DFT results

[r2SCAN+rVV10] amorphous Sn12Ge35S53 (at.%) (remark: a learned potential made the glass; this method failed its lab check; its conductivities tend to be low): Allen-Feldman thermal conductivity at 300 K = 0.229 W/(m K), thermal diffusivity at 300 K = 0.149 mm²/s
[r2SCAN+rVV10] amorphous Y0.63Sc0.21Zr0.09Hf0.07O1.053N0.351 (remark: a learned potential made the glass): electronic dielectric constant = 4.76, static dielectric constant = 21.1
[DFT (r2SCAN)] amorphous O66.67Hf16.67Si16.67, Ti on the Hf site, mean of the sampled sites, ε_F = ε_VBM, elemental reference states ω-Ti and hcp Hf (remark: the same calculation in HSE06 failed its lab check; a learned potential made the glass): formation energy (charge +1) = 1.49 eV, formation energy (charge 0) = 1.43 eV, formation energy (charge -1) = 4.74 eV, formation energy (charge -2) = 9.39 eV
[r2SCAN+rVV10] amorphous Al40Mg31Si29 oxide (remark: a learned potential made the glass; this method failed its lab check; its conductivities tend to be low): Allen-Feldman thermal conductivity at 300 K = 1.23 W/(m K), thermal diffusivity at 300 K = 0.533 mm²/s
[r2SCAN+rVV10] amorphous (HfO2)0.561(La2O3)0.187(Al2O3)0.173(Ta2O5)0.079 (remark: a learned potential made the glass): mean Born charge (Al) = 2.89 e, mean Born charge (Hf) = 4.82 e, mean Born charge (La) = 4.22 e, mean Born charge (O) = -2.38 e, mean Born charge (Ta) = 5.81 e
[r2SCAN+rVV10] amorphous (SiO2)0.701(K2O)0.195(Na2O)0.104 (remark: a learned potential made the glass; the cells have voids): Cahill-Pohl minimum thermal conductivity at 300 K = 0.80 W/(m K), Cahill-Pohl minimum thermal conductivity at high temperature = 0.87 W/(m K), longitudinal speed of sound = 4.60 km/s, transverse speed of sound = 2.61 km/s
[r2SCAN+rVV10] amorphous Ge32.5As10Se57.5 (at.%) (remark: a learned potential made the glass; its conductivities tend to be high): Cahill-Pohl minimum thermal conductivity at 300 K = 0.30 W/(m K), Cahill-Pohl minimum thermal conductivity at high temperature = 0.31 W/(m K), longitudinal speed of sound = 2.45 km/s, transverse speed of sound = 1.37 km/s
[r2SCAN+rVV10] amorphous C51Si40N9 (density 2.881 g/cm³) (remark: a learned potential made the glass; this method failed its lab check; its conductivities tend to be low): Allen-Feldman thermal conductivity (100 K) = 0.522 W/(m K), Allen-Feldman thermal conductivity (150 K) = 0.848 W/(m K), Allen-Feldman thermal conductivity (200 K) = 1.08 W/(m K), Allen-Feldman thermal conductivity (250 K) = 1.25 W/(m K), Allen-Feldman thermal conductivity (400 K) = 1.51 W/(m K), Allen-Feldman thermal conductivity (500 K) = 1.58 W/(m K)
[r2SCAN+rVV10] amorphous In90Zn10 oxide (remark: a learned potential made the glass; this method failed its lab check; its conductivities tend to be low): Allen-Feldman thermal conductivity (100 K) = 0.450 W/(m K), Allen-Feldman thermal conductivity (150 K) = 0.585 W/(m K), Allen-Feldman thermal conductivity (200 K) = 0.677 W/(m K), Allen-Feldman thermal conductivity (250 K) = 0.740 W/(m K), Allen-Feldman thermal conductivity (400 K) = 0.833 W/(m K), Allen-Feldman thermal conductivity (500 K) = 0.860 W/(m K)
[DFT (r2SCAN)] amorphous Ta53Zr47 (remark: a learned potential made the glass): density = 11.122 g/cm³, mean coordination = 12.503, mean bond length = 3.098 Å, formation energy = 0.179 eV/atom
[r2SCAN with HSE06's shift] amorphous Ge20Si22Te58 (at.%) (remark: a learned potential made the glass): refractive index at 1550 nm = 3.634
[r2SCAN+rVV10] amorphous (SiO2)0.82(La2O3)0.06(MgO)0.087(K2O)0.033 (remark: a learned potential made the glass): Cahill-Pohl minimum thermal conductivity at 300 K = 0.97 W/(m K), Cahill-Pohl minimum thermal conductivity at high temperature = 1.1 W/(m K), longitudinal speed of sound = 5.35 km/s, transverse speed of sound = 3.13 km/s
[DFT (r2SCAN)] amorphous (Ta2O5)0.361(TiO2)0.49(GeO2)0.15 (remark: a learned potential made the glass): static dielectric constant = 19.416
[DFT (r2SCAN)] amorphous Si0.53Al0.47O1.198N0.378 (remark: a learned potential made the glass): static dielectric constant = 6.871
[r2SCAN+rVV10] amorphous As39Se42S19 (at.%) (remark: a learned potential made the glass): electronic dielectric constant = 7.59, static dielectric constant = 10.7
[hybrid DFT (HSE06)] amorphous Si3N4, V on Si's site (remark: this method failed its lab check in oxides; a learned potential made the glass): standard deviation over sites of the transition level above valence band (+1/0) = 0.61 eV, standard deviation over sites of the transition level above valence band (0/-1) = 0.29 eV